DFT results

HSE06 predicts that RbTe2O6 (C2/m) has a computed least direct gap of 2.56 eV. HSE06 predicts that CoZn₂O₃ (Imm2, no. 44) has a computed least direct gap of 2.13 eV. HSE06+D3 predicts that (S4)(S6)(As4O6)2 (Cm) has a computed least direct gap of 1.47 eV, a density of 3.03 g/cm³ and an energy above competing phases of 86 meV/atom. r2SCAN+U predicts that Cu2ZnTi2Ta2O12 (P222) has a computed least direct gap of 2.04 eV. HSE06 predicts that orthorhombic PdS₂ has a computed least direct gap of 1.74 eV. HSE06 predicts that AlTlGeSiO₆ (I4₁/a, no. 88) has a computed least direct gap of 5.87 eV. HSE06 gives LiUN2 (I41/amd) a computed least direct gap of 2.56 eV. HSE06 predicts that ScSbS₃ (R3m, no. 160) has a computed least direct gap of 1.70 eV. HSE06 gives In2Al2GeTe4 (C2) a computed least direct gap of 1.94 eV. HSE06 predicts that CdCN2 (P63/mmc) has a computed least direct gap of 3.47 eV and a computed band gap with spin-orbit coupling of 3.45 eV. r2SCAN gives PdMgF₆ (R-3, no. 148) a computed least direct gap of 2.43 eV. HSE06 gives Nb₃FrO₈ (P2₁/m, no. 11) a computed least direct gap of 4.93 eV, a computed band gap with spin-orbit coupling of 4.90 eV, a density of 4.87 g/cm³ and an energy above competing phases of 42 meV/atom.